Q: What does HSE06 on r2SCAN geometries give for a Zn atom (bonded to 4 O; 3.80 Å from the defect) at interstitial H (charge -1; as a hydroxyl; nearest metals Ga at 2.5 Å, Ga at 2.7 Å, In at 2.7 Å, Ga at 3.3 Å and Zn at 3.3 Å) in low-density a-InGaZnO4 (ρ = 5.24 g/cm³) (remark: such values missed their lab check; a learned potential made the glass; metals trap two of the electrons, and in HSE06 such forms are almost never as stable as charge +1; includes a lasting rearrangement of the glass)?
A: The quadrupole coupling C_Q of ⁶⁷Zn is 40.3 MHz.

Q: What does hybrid DFT (HSE06) give for a B_Si center in α-quartz SiO2 (charge +1, spin 1, about C2 symmetry, nucleus: O with 2 Si at 1.60 to 1.62 Å, 3.49 Å from the atom with the most spin, mean of 2 alike) (remark: a lower, rearranged state exists; HSE06, which gave the structure, may spread the hole too far)?
A: The isotropic ¹⁷O hyperfine coupling a is -2.45 MHz, the axial ¹⁷O hyperfine coupling b (A∥ = a + 2b) is -2.09 MHz, the quadrupole coupling eQVzz/h of ¹⁷O is -5.41 MHz, the field-gradient asymmetry η is 0.12, the net spin on the atom (in its Voronoi cell) is 0.022 electrons and the net s spin on the atom (in its PAW sphere) is 0.001 electrons.

Q: What does transition-state theory on optB88-vdW//r2SCAN+rVV10 give for the reaction HfCl4 → HfCl3* + Cl* on clean (100)-oriented TiC surface (cell footprint 1.21 nm², gas pressure set to 10 Pa) (remark: r2SCAN+rVV10 missed its lab check on sticking probabilities)?
A: The Arrhenius activation energy of the reaction from the adsorbed state (250 °C) is 1.59 eV, the log10 of the rate constant of the reaction from the adsorbed state in s⁻¹ (250 °C) is -1.6, the log10 of the reverse rate constant in s⁻¹ (250 °C) is 11.1 and the log10 of the forward rate per site in s⁻¹, ignoring the reverse reaction (250 °C) is -1.6.

Task: estimate the r2SCAN+rVV10//rev-vdW-DF2 result for AlH2F adsorbed on Al/Ni-terminated NiAl(110) (remark: the same calculation in rev-vdW-DF2 missed its lab check).
Answer: adsorption energy (negative if bound) -2.41 eV and formation energy (against Al(s), HF(g) and H2(g)) -2.74 eV